{"formula": "clean MgO(100)", "case": "N atom (bonded to 2 C and Hf) of intact adsorbed Hf(NEtMe)4, surface coverage 0.71 nm⁻²", "xc": "r2SCAN+rVV10", "bond length N-C [Å]": 1.45, "bond length N-Hf [Å]": 2.10, "height above the adsorbate-free surface's top heavy atom [Å]": 4.7}
{"formula": "amorphous In-Zn oxide (In:Zn = 1:3)", "case": "Zn atom (neighbours O at 1.96, 1.99 and 2.04 Å; H at 1.67 Å; nearest metal Zn at 2.83 Å; 1.67 Å from the defect) at an O vacancy holding two H (charge 0; as two H on metals; the missing O was bonded to 4 Zn; nearest metals Zn at 1.7 Å, Zn at 2.0 Å, Zn at 2.5 Å, Zn at 3.1 Å and Zn at 3.4 Å)", "xc": "HSE06 ΔSCF on r2SCAN geometries", "remark": "not checked against measurements; a learned potential made the glass; includes a lasting rearrangement of the glass", "core-level Zn 2p binding-energy shift (relative to its element's mean in the defect-free film) [eV]": 0.49}
{"formula": "a free-standing (0001) film of 4 cation layers cut from hexagonal (P-3m1) La2O3", "case": "indexed on a 3.9 × 3.9 × 6.1 Å cell, 2×2 cell, with 3 HCl taken up on each face per 53 Å² cell", "xc": "r2SCAN+rVV10", "remark": "not checked against measurements; the film left that phase as it relaxed, and what it became depends on the search; the phase may yet survive in DFT; sensitive to the arrangement of H", "mean cation Bader charge in cation layer 1 (counted from the face with the higher vacuum level) [e]": 2.11, "mean cation Bader charge in cation layer 2 (counted from the face with the higher vacuum level) [e]": 2.10, "mean cation Bader charge in cation layer 3 (counted from the face with the higher vacuum level) [e]": 2.10, "mean cation Bader charge in cation layer 4 (counted from the face with the higher vacuum level) [e]": 2.11}
{"formula": "wurtzite gallium nitride", "case": "O interstitial, neutral charge state", "xc": "PBEsol (partly with r2SCAN force constants) + T-matrix", "remark": "not checked against measurements; rough, as an atom is too loosely held to be harmonic", "lowest resonant phonon-scattering frequency (sharp or broad, from the scattering phase shifts) [THz]": 2.8}
{"formula": "CH3OH* → CH3O* + H* on Ru(0001) at a p-cymene precoverage of 0.6 nm⁻²", "case": "1.59 nm² cell, cymene: p-cymene", "xc": "rev-vdW-DF2", "O-H distance in the transition state (breaking bond) [Å]": 1.42, "magnitude of the transition state's imaginary frequency (rigid slab) [cm-1]": 1161, "net Bader charge on the adsorbate in the transition state [e]": -0.38, "zero-point correction to the forward barrier [eV]": -0.24}
{"formula": "incoming O atom adsorbed on Rh(211) with 5.6 C per nm² already on the surface", "case": "in-plane cell area 1.07 nm²", "xc": "rev-vdW-DF2", "remark": "the surface itself rearranges; the layer has a lower arrangement that the search missed", "net Bader charge on the adsorbate [e]": -0.78, "work function change on adsorption [eV]": 0.19, "highest harmonic wavenumber of the adsorbate [cm-1]": 528}
{"formula": "TiSi2(131) surface step CH3CH2CH2CH2(ad) → CH3CH2CH2CH(ad) + H(ad) (Strukturbericht C54, Si/Ti-terminated, cell edges a < b < c)", "xc": "RPBE//rev-vdW-DF2", "activation barrier from the adsorbed reactant [eV]": 0.85}
{"formula": "Al2O3 (amorphous, clean surface)", "case": "etch step *AlCl2 + HCl(g) → *AlCl2-Cl + H (on 1 O) (HCl splitting its H-Cl bond; once the site has reacted with 2 HCl), at a site with one Al that starts bonded to O at 1.84, O at 1.87, O at 1.90, Cl at 2.12 and Cl at 2.39 Å, 1.11 nm² cell", "xc": "rev-vdW-DF2//r2SCAN+rVV10", "remark": "not checked against measurements; one patch of a glass that a learned potential made", "adsorption energy before reaction (negative if bound) [eV]": -0.77, "reaction energy (from the separated reactants to the product) [eV]": -0.95}
{"formula": "Ruddlesden-Popper Sr5Ti4O13 with 2 Zr for Ti in 2 formula units", "case": "lowest arrangement found, stress-free, space group Cc, the ideal Ruddlesden-Popper cell's axes a ≤ b", "xc": "PBEsol on r2SCAN+rVV10 geometries", "remark": "not checked against measurements", "mean Born effective charge of Zr along a [e]": 6.04, "mean Born effective charge of Zr along b [e]": 6.04, "mean Born effective charge of Zr along c [e]": 6.33, "mean Born effective charge of O along a [e]": -2.99, "mean Born effective charge of O along b [e]": -2.99, "mean Born effective charge of O along c [e]": -2.91}
{"formula": "TMS-functionalized amorphous SiO2 with 2.1 O-TMS groups/nm² and 2.1 OH groups/nm²", "case": "etch step (*O)3Si(OSi(CH3)3) + HCl(g) → (*O)3SiCl + Si(CH3)3(OH)(g) (HCl replacing OSi(CH3)3), scission of the 1.59 Å bond at the Si with starting Si-O bonds of 1.59, 1.61, 1.65 and 1.65 Å, in-plane cell area 1.45 nm²", "xc": "HSE06-D3(BJ)//r2SCAN+rVV10 with a ωB97M-V cluster correction", "remark": "r2SCAN+rVV10 missed its lab check on barriers; a higher saddle may lie on the way; one patch of a glass that a learned potential made; one site of one small amorphous model; the saddle covers only a later part of the step", "activation barrier (from the adsorbed state) [eV]": 1.43, "transition-state energy (relative to the separated reactants) [eV]": 1.04}
{"formula": "amorphous InGaZnO4 cooled from the melt at 3 K/ps", "case": "O atom (neighbours Zn at 1.99 Å (which has 4 O), In at 2.04 Å (4 O), In at 2.10 Å (5 O); 2.31 Å from the defect) at an O vacancy (charge +2; the missing O was bonded to 2 In, 1 Ga and 1 Zn; nearest metals In at 2.3 Å, Zn at 2.4 Å, In at 2.4 Å, Ga at 2.7 Å and Zn at 3.2 Å)", "xc": "r2SCAN with a full core hole", "remark": "such values missed their lab check; a learned potential made the glass", "shift of the onset of the O K-edge absorption (relative to the same atom without the defect) [eV]": -0.94, "shift of the centroid of the O K-edge absorption (relative to the same atom without the defect) [eV]": -0.19}
{"formula": "fcc Au symmetric tilt Σ5 (210)/[001] GB with H solute", "case": "0.76 nm² per solute atom", "xc": "PBEsol", "remark": "only its sign in r2SCAN was checked against measurements", "Rice-Wang change in the work of separation per solute atom (negative if embrittling) (solute at its most stable site on either fracture surface) [eV]": -0.55}